Computed values

Compound, Space group, System, Functional, Volume [Å³/atom]
ordered In₀.₅Ga₀.₅BN₂, I-42m, at 1.5 GPa, DFT-r2SCAN, 9.2
HfWNbC3, I4mm, -, r2SCAN+D3(BJ)+SOC, 11.2